At the r2SCAN level, PbAgO2 (P4/mmm) shows a density of electronic states g(E) within roughly 0.2 eV on either side of the Fermi level of 0.217 states/eV per atom, a Fermi-surface average of vF of 6.865 10⁵ m/s, a Voigt–Reuss–Hill shear modulus of 39.96 GPa, a polycrystalline Young's modulus (Hill) of 106.9 GPa, an elastic tensor component C11 of 256.5 GPa and an elastic tensor component C12 of 114.5 GPa. According to PBEsol, Hf4ZnGaC2 (P-6m2) has a density of electronic states g(E) within roughly 0.2 eV on either side of the Fermi level of 0.515 states/eV per atom, a Voigt–Reuss–Hill shear modulus of 82.28 GPa, a polycrystalline Young's modulus (Hill) of 206.5 GPa, an elastic tensor component C11 of 292.3 GPa, an elastic tensor component C12 of 86.19 GPa and an elastic tensor component C13 of 68.59 GPa. According to PBEsol, SnBi3 (Pmm2) has a density of electronic states g(E) within roughly 0.2 eV on either side of the Fermi level of 0.609 states/eV per atom, a Voigt–Reuss–Hill shear modulus of 8.15 GPa, a polycrystalline Young's modulus (Hill) of 23.04 GPa, a Poisson's ratio νH in the Hill approximation of 0.414, a speed of sound (longitudinal, polycrystalline) of 2.382 km/s and an isotropic aggregate VS of 0.914 km/s. According to optB86b-vdW, HfRuCoAl (F-43m) has a density of electronic states g(E) within roughly 0.2 eV on either side of the Fermi level of 0.113 states/eV per atom.